The etch reaction SnF4(s) + 3 HBr(g) → SnFBr3(g) + 3 HF(g) of bulk SnF4 [I4/mmm] was studied in RPBE//r2SCAN+rVV10 (remark: only r2SCAN+rVV10 has a lab check's verdict), where its ΔE_overall per atom removed equals -1.31 eV. The reaction Sc* + 3 F* + HBr(g) → Sc vacancy + ScF2Br(g) + HF(g) at a top Sc atom (originally bonded to 6 F) on sixfold-coordinated site on ScF3(100) (simulation cell with a 1.62 nm² cross-section parallel to the surface) was studied in ωB97M-V//r2SCAN+rVV10 (remark: r2SCAN+rVV10 missed its lab check on which materials etch; includes a rearrangement of the surface; the vacancy's form may be peculiar to r2SCAN+rVV10), where its ΔE_overall per atom removed equals 4.66 eV. The etch reaction LaCl3(s) + 2 HBr(g) → LaClBr2(g) + 2 HCl(g) of LaCl3(s) [P63/m] was studied in rev-vdW-DF2//r2SCAN+rVV10 (remark: only r2SCAN+rVV10 has a lab check's verdict), where its ΔE_overall per atom removed equals 3.11 eV. Within r2SCAN+rVV10, the reaction Zr* + 4 F* + 2 CH3COOH(g) → Zr vacancy + ZrF2(CH3COO)2(g) + 2 HF(g) at a top Zr atom (originally bonded to 6 F; already out on the surface, 6.4 Å from its lattice site) on fluorinated monoclinic ZrO2(-111), with 18.0 F per nm² (in a rebuilt form of the surface, 1.33 nm² cell) (remark: this method missed its lab check on which materials etch; the surface has many rebuilt forms, and lower ones may exist; the surface is metastable, as it has a lower form) is found to have a ΔE_overall per atom removed of 2.70 eV.